[vdW-DF2] AgSnCrSe3 (110) in #63, 10.8 Å slab: WF = 5.24 eV
[DFT-r2SCAN] PtPdAgB (11-20) in #160, 9.2 Å slab: WF = 4.61 eV
[DFT-HSE06] LaCu2SnSb, (110) film, about 9 Å thick ({100} on the underlying tetragonal axes): WF = 3.92 eV
[DFT-PBEsol] Rh2In3, film, in (0001) orientation,, around 11 Å in thickness: WF = 4.38 eV
[DFT-PBEsol] Zr5In3 in Fmmm, (110) surface, 5.1 Å film: WF = 4.21 eV
[HSE12s] Fe2CuAl3, (110) film, about 8 Å thick, with Ag for the outermost Cu (remark: doubtful): WF = 4.49 eV
[DFT-r2SCAN] Sc2SbTe (110) in #123, 11.6 Å slab: WF = 3.57 eV
[BEEF-vdW] Ta2NbGa2 (100) in #127, 10.3 Å slab: WF = 4.56 eV
[BLYP] ScHf3Pt2 in Pmc21, (010) surface, 8.1 Å film: WF = 3.36 eV
[HISS] MgCo4Ga3 in R-3m, (11-20) surface, 8.1 Å film: WF = 4.33 eV
[DFT-r2SCAN] MoCr, film, in (110) orientation,, ca. 10 Å thick, outermost chromium exchanged for iron (remark: doubtful): WF = 4.60 eV
[SCAN+rVV10] Hf2NbTe2 in I4/mmm, sheet, 2 layers: WF = 4.03 eV
[HSE12s] Ag3Sn4 in C2/m, (001) surface, 5.5 Å film: WF = 4.35 eV
[DFT-r2SCAN] Hf3Zr2CN4 (110) in #139, 9.1 Å slab: WF = 2.11 eV
[DFT-r2SCAN] Mg2Zr2Ti (110) in #139, 4.3 Å slab: WF = 3.58 eV
[DFT-r2SCAN] Co2PdNi4 in R-3m, (11-20) surface, 3.8 Å film: WF = 4.39 eV